## defect chalcopyrite Ga₂CdSe₄ in I4̄, (001) in-plane biaxial strain of -1%
PBE results
relative change in the (001) interplanar spacing: 1.078 %

## chalcopyrite CuAlSe2 in I-42d, +1.5% biaxial strain in the (001) plane
PBEsol results
relative change in the (001) interplanar spacing: -1.898 %

## NbHfCN in P4/mmm, (001) in-plane biaxial strain of +1.5%
PBEsol results
relative change in the (001) interplanar spacing: -0.633 %

## MgCu₃PdV₃ in P4mm, (001) in-plane biaxial strain of -2.4%
PBEsol results
relative change in the (001) interplanar spacing: 3.044 %

## CdHgBr4 in P-4m2, -1% biaxial strain in the (001) plane
PBE+D3(BJ) results
relative change in the (001) interplanar spacing: 1.604 %

## β-MoGe2 in I4/mmm, -0.5% biaxial strain in the (001) plane
PBEsol results
relative change in the (001) interplanar spacing: 0.249 %

## rutile HfO2 in P42/mnm, +1% biaxial strain in the (001) plane
PBE results
relative change in the (001) interplanar spacing: -0.594 %

## InTe in I4/mcm, +2% biaxial strain in the (001) plane
PBEsol results
relative change in the (001) interplanar spacing: -1.037 %

## ordered Ba₀.₅Sr₀.₅WO₄ in I4̄, (001) in-plane biaxial strain of +1.5%
PBEsol results
relative change in the (001) interplanar spacing: -1.436 %

## WMoO6 in P4mm, -2% biaxial strain in the (001) plane
PBEsol results
relative change in the (001) interplanar spacing: 2.322 %

## kesterite SnZnCu₂Se₄, (001) in-plane biaxial strain of -0.75%
r²SCAN results
relative change in the (001) interplanar spacing: 0.915 %

## ZrAgZnC2 in I-4m2, -1.6% biaxial strain in the (001) plane
PBE results
relative change in the (001) interplanar spacing: 1.162 %

## Hf₂ZrBa₃O₉ in P4/mmm, (001) in-plane biaxial strain of +0.5%
PBEsol results
relative change in the (001) interplanar spacing: -0.241 %

## LiKTe in P4/nmm, (001) in-plane biaxial strain of +2%
PBE results
relative change in the (001) interplanar spacing: -1.743 %

## ScInAl2N4 in I-4, -3% biaxial strain in the (001) plane
PBEsol results
relative change in the (001) interplanar spacing: 3.959 %

## BiYSbO₄Br in I4/mmm, (001) in-plane biaxial strain of -0.75%
PBEsol results
relative change in the (001) interplanar spacing: 0.668 %

## rutile RuO₂, (001) in-plane biaxial strain of +1.2%
PBEsol results
relative change in the (001) interplanar spacing: -0.911 %

## IrMoO5 in Amm2, +1.6% biaxial strain in the (001) plane
PBEsol results
relative change in the (001) interplanar spacing: -0.664 %

## Be12V in I4/mmm, -1% biaxial strain in the (001) plane
PBEsol results
relative change in the (001) interplanar spacing: 0.344 %

## AlZr₂ in I4/mcm, (001) in-plane biaxial strain of -0.8%
PBEsol results
relative change in the (001) interplanar spacing: 1.065 %

## FePtNi6 in P4/mmm, -4.5% biaxial strain in the (001) plane
PBEsol results
relative change in the (001) interplanar spacing: 5.172 %

## NbTiPb₂O₆ in P4/mmm, (001) in-plane biaxial strain of -0.75%
PBE results
relative change in the (001) interplanar spacing: 0.577 %

## ordered Hf₀.₅Zr₀.₂₅Ti₀.₂₅O₂ in P4̄2m, (001) in-plane biaxial strain of -0.75%
PBEsol results
relative change in the (001) interplanar spacing: 0.570 %

## KCrAs2O7 in C2, -3% biaxial strain in the (001) plane
PBEsol results
remark: doubtful: the cells may differ in a second way, such as a distortion that only some of them made, so their differences needn't come from the stated change
relative change in the (001) interplanar spacing: 9.309 %